Computed values

According to PET-MAD-S 1.6 (machine-learned potential), cubic NaAg₂AlCl₆ (Fm3̄m) has a formation energy of -1.16 eV per atom.